{"formula": "Pr3SbSe3", "sg": "R3c", "xc": "r2SCAN+rVV10", "bulk elastic modulus [GPa]": 67}